amorphous form of InGaZnO4, In atom (neighbours O at 2.05, 2.15, 2.16, 2.21 and 2.39 Å; nearest metal Zn at 2.93 Å; 2.14 Å from the defect) at an O vacancy (charge +1; the missing O was bonded to 3 In and 1 Ga; nearest metals In at 2.0 Å, In at 2.1 Å, In at 2.4 Å, Ga at 2.4 Å and Ga at 2.9 Å)
functional: DFT-r2SCAN
remark: not checked against measurements; a learned potential made the glass; this method's Ga and In couplings were 30 to 70% too small in two measured radicals; the isotropic part lacks core polarization; this form is never the stable one in HSE06
isotropic part of the ¹¹⁵In hyperfine tensor: 369 MHz
principal value of A(¹¹⁵In) with the smallest magnitude: 343 MHz
¹¹⁵In HFCC (intermediate-magnitude principal component): 346 MHz
largest-magnitude principal value of the ¹¹⁵In hyperfine tensor: 417 MHz